HSE06+D3 predicts that Sb₁₀Se₃ (space group No. 166) has a total magnetic moment per atom of 0.00 μB per atom.
RPBE gives the (100) surface of Sr3SiO (space group Pnma) a DFT-RPBE adsorption energy E_ads of C of 2.97 eV.
r2SCAN gives Li₂TiN₂ (lithium titanium nitride) (space group No. 164) a mean atomic volume of 8.8 Å^3/atom.
r2SCAN gives the (11-1) surface plane of BaIn₂F₈ (barium indium fluoride) (space group No. 12) a surface energy γ of 0.50 J/m2.
r²SCAN+U predicts that NbV₃O₈ (niobium vanadium oxide) (space group No. 8) has a calculated density of 4.25 g/cm3 and an energy above the lowest-energy combination of other phases of 30 meV atom⁻¹.
r2SCAN predicts that Zr₁₆GeSi₇ (space group No. 97) has an enthalpy of formation of -0.82 eV/atom.
r2SCAN predicts that the (111) surface plane of Sc₂SbO (space group No. 59) has a WF of 3.68 eV.
r2SCAN gives Zr2NbSi2 (space group P4/mbm) a total magnetic moment per atom of 0.00 μB per atom.
HSE06 gives Hg₃Zn₂TeS₄ (space group No. 44) a computed bandgap energy of 0.33 eV.
r2SCAN predicts that Ta₂CN (space group No. 123) (remark: 100% if the elements aren't told apart) has a fractional area of the dominant set of symmetry-equivalent faces on the Wulff polyhedron of 68 %.
r²SCAN+rVV10 gives Pd₂Te₃ (palladium telluride) (space group No. 166) a calculated density of 8.39 g/cm3, an energy above the lowest-energy combination of other phases of 21 meV atom⁻¹, a cohesive energy per atom of 3.62 eV/atom and a density of states at the Fermi energy of 0.35 per eV per atom.
r2SCAN predicts that the Ca-Zr compound CaZr₆₃ (space group No. 229) has a calculated density of 6.43 g/cm3, an energy above the lowest-energy combination of other phases of 110 meV atom⁻¹, a cohesive energy per atom of 5.52 eV/atom and a density of states at the Fermi energy of 1.43 per eV per atom.